Calculated properties

formula  symmetry  system  method  V/N [A^3/atom]
PbZn2SeTe2  Cm  -  DFT-PBEsol  29.9
GeTiO4  P-421m, no. 113  ε_biax = +1.6% in the (001) plane  rigid-ion Morse (force field)  10.1